We ran r²SCAN on Cd4Te3S in R3m and found that its net magnetic moment μ is 0.00 Bohr magnetons per atom.

When GeSiSe3 in C2/m is calculated with r2SCAN+D4, the net magnetic moment μ is 0.00 Bohr magnetons per atom.

We ran vdW-DF-cx on Ca2Bi2Se5 in P-3m1 and found that its net magnetic moment μ is 0.00 Bohr magnetons per atom.

We ran r²SCAN on Ba3Pd6Pb5 in Immm and found that its net magnetic moment μ is 0.00 Bohr magnetons per atom.

We ran r²SCAN on Sc5Bi4Se in I4/mmm and found that its net magnetic moment μ is 0.00 Bohr magnetons per atom.

When BaCaTi2O6 in P4/mmm is calculated with r2SCANh, the net magnetic moment μ is 0.00 Bohr magnetons per atom.

We ran r²SCAN on SrAuGa in P213 and found that its net magnetic moment μ is 0.00 Bohr magnetons per atom.

When tetragonal barium peroxide in I4/mmm is calculated with r2SCAN+rVV10, the net magnetic moment μ is 0.00 Bohr magnetons per atom.

We ran r2SCAN+U on tondiite Cu3Mg(OH)6Cl2 (remark: the magnetic order is undecided) and found that its net magnetic moment μ is 0.00 Bohr magnetons per atom.

When CuSn4S8 in F-43m is calculated with r²SCAN, the net magnetic moment μ is 0.00 Bohr magnetons per atom.

We ran r²SCAN on Sc7Ir2S2 in Imm2 and found that its net magnetic moment μ is 0.00 Bohr magnetons per atom.

When CdZnSi2P4 in I-4 is calculated with HSE06, the net magnetic moment μ is 0.00 Bohr magnetons per atom.